Simulation summary

Formula  Space group  System  Theory  Electron effective mass [m_e]
trigonal Mg3N2  No. 164  +3% biaxial strain in the (11-20) plane  r2SCAN  0.19